Simulation summary

crystal; symmetry; system; functional; remark; result
intermetallic CaBi2Pb; P4/mmm; silver-for-lead substitution (Ag(Pb)), 25% Ag; DFT-PBEsol; -; electronic density of states near the Fermi level (within about 0.4 eV) 0.470 states/eV per atom
ruthenium nickel silicide (RuNi2Si6); Immm; -; DFT-r2SCAN; -; electronic density of states near the Fermi level (within about 0.4 eV) 0.224 states/eV per atom
Ti8Si7Ge; P2/m; arsenic-for-silicon substitution (As(Si)) (site 5 of 5), 1 in 14; DFT-PBEsol; -; electronic density of states near the Fermi level (within about 0.4 eV) 0.590 states/eV per atom
copper magnesium cadmium phosphide (Cu3Mg2CdP4); P-42m; -; DFT-PBEsol; -; "electronic density of states near the Fermi level (within about 0.4 eV) 0.453 states/eV per atom; ΔE_mix vs. P-43m Cu3Cd3P4 and P-43m Cu3Mg3P4 3.005 meV atom⁻¹"
Ba2NbTiO6; P4/mmm; Sb substituting for Ti, 1 in 4; DFT-PBEsol; -; electronic density of states near the Fermi level (within about 0.4 eV) 0.165 states/eV per atom
intermetallic GaAl2; C2/m; -; DFT-PBEsol; -; electronic density of states near the Fermi level (within about 0.4 eV) 0.399 states/eV per atom
NbWSe4; P-6m2; Bi substituting for Se (next to 3 Nb), 25% Bi; vdW-DF-cx; -; electronic density of states near the Fermi level (within about 0.4 eV) 0.241 states/eV per atom
tungsten chromium boride (WCrB8); C2/m; -; DFT-PBEsol; -; electronic density of states near the Fermi level (within about 0.4 eV) 0.132 states/eV per atom
intermetallic TaNb2Al9; Immm; -; DFT-r2SCAN; -; electronic density of states near the Fermi level (within about 0.4 eV) 0.157 states/eV per atom
tr6-calcium disilicide; -; neutral missing silicon atom (v(Si)) (site 2 of 2), 24-atom cell; DFT-r2SCAN; -; electronic density of states near the Fermi level (within about 0.4 eV) 0.228 states/eV per atom
zirconium tungsten nitride (ZrWN2); P-6m2; neutral native zirconium interstitial (Zr(i)), 32-atom cell; DFT-r2SCAN; -; electronic density of states near the Fermi level (within about 0.4 eV) 0.376 states/eV per atom
ZrTiN2; R-3m; neutral H interstitial, 32-atom cell; revTPSS; -; electronic density of states near the Fermi level (within about 0.4 eV) 0.358 states/eV per atom
copper zinc lead sulfide (Cu2ZnPbS4); I-4; neutral missing zinc atom (v(Zn)), 32-atom cell; TPSS; -; electronic density of states near the Fermi level (within about 0.4 eV) 0.385 states/eV per atom
potassium iron sulfide (KFe2S3); Cmcm; -; DFT (LDA); doubtful; electronic density of states near the Fermi level (within about 0.4 eV) 0.609 states/eV per atom
Ba3Al3SiGe2; R32; zinc-for-silicon substitution (Zn(Si)), 1 in 4; rev-vdW-DF2; -; electronic density of states near the Fermi level (within about 0.4 eV) 0.493 states/eV per atom
tantalum tungsten nitride (TaW7N8); Pm; -; DFT-r2SCAN; -; electronic density of states near the Fermi level (within about 0.4 eV) 0.455 states/eV per atom
tantalum niobium carbide (Ta2Nb4C3); Cm; -; DFT-r2SCAN; -; electronic density of states near the Fermi level (within about 0.4 eV) 0.343 states/eV per atom
Mg3ZnIn2; P-62m; -; RPBE; doubtful; electronic density of states near the Fermi level (within about 0.4 eV) 0.416 states/eV per atom
Ta2VC3; I4/mmm; Nb substituting for Ta, 25% Nb; RPBE; doubtful: the k-mesh, or the interpolation on it, may be too coarse; electronic density of states near the Fermi level (within about 0.4 eV) 0.453 states/eV per atom
tantalum molybdenum nitride (TaMoN); P4/nmm; -; DFT-PBE; -; electronic density of states near the Fermi level (within about 0.4 eV) 0.289 states/eV per atom
Sn2Ge5Si; R3m; neutral germanium antisite on the tin site (Ge(Sn)) (next to 4 Ge), 32-atom cell; DFT-PBEsol; -; electronic density of states near the Fermi level (within about 0.4 eV) 0.075 states/eV per atom
Si3C; P3m1; -; DFT-r2SCAN; -; electronic density of states near the Fermi level (within about 0.4 eV) 0.200 states/eV per atom
strontium titanium tantalum oxide (Sr2TiTaO6); P4/mmm; neutral missing strontium atom (v(Sr)), 30-atom cell; vdW-DF-C09; -; electronic density of states near the Fermi level (within about 0.4 eV) 0.130 states/eV per atom
fcc iridium; Fm-3m; substitutional iron atom (Fe(Ir)), 1 in 27; DFT-PBE; -; "electronic density of states near the Fermi level (within about 0.4 eV) 0.961 states/eV per atom; near-E_F spin polarization 4.66 %; total spin magnetic moment of the cell 1.73 μ_B; maximum site-projected spin moment 2.388 μ_B"
hafnium gallium antimonide (Hf2GaSb3); P-4m2; zinc-for-gallium substitution (Zn(Ga)), 1 in 4; DFT-PBEsol; -; electronic density of states near the Fermi level (within about 0.4 eV) 0.392 states/eV per atom
TiVCo2Si2; Pmn21; -; DFT-PBEsol; -; electronic density of states near the Fermi level (within about 0.4 eV) 0.818 states/eV per atom
Cr3Si; Pm-3n; -; DFT (LDA); -; electronic density of states near the Fermi level (within about 0.4 eV) 0.705 states/eV per atom
intermetallic CoAg; R-3m; nickel-for-silver substitution (Ni(Ag)), 1 in 16; DFT-PBEsol; -; "electronic density of states near the Fermi level (within about 0.4 eV) 1.136 states/eV per atom; near-E_F spin polarization -73.18 %; total spin magnetic moment of the cell 27.56 μ_B; maximum site-projected spin moment 1.778 μ_B"
silver(II) oxide (AgO); P4_2/mmc; -; DFT-PBE; doubtful: the average over energy may be far from the value at the Fermi level itself, and can even change the other way; electronic density of states near the Fermi level (within about 0.4 eV) 0.505 states/eV per atom
chromium titanium zirconium nitride (CrTi2ZrN4); P1; -; DFT-PBEsol; -; "electronic density of states near the Fermi level (within about 0.4 eV) 0.327 states/eV per atom; near-E_F spin polarization -23.39 %; maximum site-projected spin moment 1.014 μ_B"
titanium vanadium tantalum carbide (Ti2VTa2C5); R-3m; -; DFT-PBEsol; -; electronic density of states near the Fermi level (within about 0.4 eV) 0.332 states/eV per atom
intermetallic Lu2Zn17; R-3m; cadmium-for-zinc substitution (Cd(Zn)) (10-fold site), 1 in 34; DFT-r2SCAN; -; electronic density of states near the Fermi level (within about 0.4 eV) 0.215 states/eV per atom